LDA predicts that the (100) surface of GaAlAs2 (space group Pmn21) (6.1 Å film) has an electron affinity of 5.09 eV.

GGA-PBEsol gives the wurtzite AlN (10-10) surface (slab thickness = 10.8 Å) an electron affinity of 3.20 eV. In experiments on AlN (wurtzite, P63mc), the electron affinity is 1.9 eV (298 K).